Calculated properties

Q: What does r2SCAN meta-GGA give for RbV2TeO8 (P-3)?
A: The minimum vanadium–oxygen bond distance d_min is 1.61 Å, the minimum tellurium–oxygen bond distance d_min is 1.99 Å and the minimum rubidium–oxygen bond distance d_min is 3.14 Å.

Task: estimate the r2SCAN+rVV10 shifted to the HSE06 gap result for C15H16N2O4 (P-1, no. 2).
Answer: zero-frequency electronic refractive index 1.76, ε∞ 3.09, real refractive index (589 nm) 1.80, double refraction at long wavelengths 0.350, 589 nm birefringence 0.384 and Vd 25

Task: estimate the r2SCAN meta-GGA result for ZnCuLa2O6 (R-3, no. 148).
Answer: per-atom electron population of the occupied Zn(3d) states 9.8, centroid of the occupied Zn 3d PDOS (EF = 0) -5.77 eV, per-atom electron population of the occupied O(2p) states 4.9 and centroid of the occupied O 2p PDOS (EF = 0) -2.77 eV

Task: estimate the r2SCAN meta-GGA result for PtCaO3 (Cmcm, no. 63).
Answer: per-atom electron population of the occupied Pt(5d) states 7.6, mean energy of the filled platinum 5d states measured from the valence band edge -4.01 eV, per-atom electron population of the occupied O(2p) states 5.0 and mean energy of the filled oxygen 2p states measured from the valence band edge -3.62 eV

Task: estimate the r2SCAN meta-GGA result for Zn17ZrSc (R3m, no. 160).
Answer: average imaginary part of the interband relative permittivity (800–2500 nm) 43

Task: estimate the r2SCAN meta-GGA result for Pt6Y2Si (C2/m, no. 12).
Answer: shear modulus 58.7 GPa, Young's modulus 159 GPa, ν 0.35, theoretical density 14.4 g/cc, bulk modulus 176 GPa and Ranganathan–Ostoja-Starzewski anisotropy index 0.98

Q: What does r2SCAN meta-GGA give for BiSn4Ba (Immm, no. 71)?
A: The Vzz(Bi) is -54.8 ×10²¹ V/m², the EFG asymmetry parameter η at the Bi site is 0.36, the magnitude of CQ(Bi) is 560 MHz and the maximum bismuth nuclear quadrupole resonance (NQR) frequency is 92.3 MHz.

Q: What does r2SCAN+U+rVV10 give for NiP2F12 (P-1, no. 2)?
A: The per-atom electron population of the occupied Ni(3d) states is 8.1, the mean energy of the filled nickel 3d states measured from the valence band edge is -1.58 eV, the per-atom electron population of the occupied P(3p) states is 0.8, the mean energy of the filled phosphorus 3p states measured from the valence band edge is -5.83 eV, the per-atom electron population of the occupied F(2p) states is 5.5 and the mean energy of the filled fluorine 2p states measured from the valence band edge is -2.69 eV.